DFT results

With PET-MAD-S 1.6 (machine-learned potential), we obtain for ZrHf3Si4 (Pmmm) a formation enthalpy of -0.5 eV per atom.
With MACE-MPA-0 (machine-learned potential), we obtain for Sr4AlGa3Si4H4 (P3m1) a formation enthalpy of -0.5 eV per atom.
With PET-OMAD-S+D3(BJ) (machine-learned potential), we obtain for In4Se3S (P3m1, No. 156) a formation enthalpy of -0.5 eV per atom.
With SevenNet-0+D3(BJ) (machine-learned potential), we obtain for ScCu3Ga2O6 (C2/m, No. 12) a formation enthalpy of -1.7 eV per atom.
With GGA-PBE, we obtain for SrTi2SnO6 (P4/mmm, No. 123) (remark: doubtful: it includes the strain energy of another functional's geometry) a formation enthalpy of -2.7 eV per atom.
Calculations on MgSiSb2 (Pna21) with GGA-PBE (remark: doubtful: it includes the strain energy of another functional's geometry) yield a formation enthalpy of 0.0 eV per atom.
Calculations on Zr2PtNiSi2 (P2_1/m, No. 11) with GGA-PBEsol yield a formation enthalpy of -1.1 eV per atom.
With GGA-PBEsol, we obtain for NbWV2S8 (Imm2, No. 44) a formation enthalpy of -0.8 eV per atom.
Calculations on InGaPAs (Pmm2, No. 25) with MACE-MPA-0 (machine-learned potential) yield a formation enthalpy of -0.3 eV per atom.
Calculations on TiCoGe (P-62m, No. 189) with GGA-PBE (remark: doubtful: it includes the strain energy of another functional's geometry) yield a formation enthalpy of -0.5 eV per atom.
With PET-OMat-S (machine-learned potential), we obtain for Fe7Ni (C2/m, No. 12) a formation enthalpy of 0.0 eV per atom.
Calculations on SrSc2ZrO6 (P21/c) with GGA-PBEsol yield a formation enthalpy of -3.3 eV per atom.
Calculations on Ba4ZrSn3O12 (Im-3m) with GGA-PBE yield a formation enthalpy of -2.5 eV per atom.
Calculations on Al8P3NAs4 (R3m, No. 160) with GGA-PBEsol yield a formation enthalpy of -0.5 eV per atom.
Calculations on Al5NP4 (R3m, No. 160) with MACE-MPA-0 (machine-learned potential) yield a formation enthalpy of -0.6 eV per atom.
Calculations on Ge7S3Se4 (R3m, No. 160) (14% unlike-species pairs, R3m ordering) with GGA-PBE yield a formation enthalpy of -0.3 eV per atom.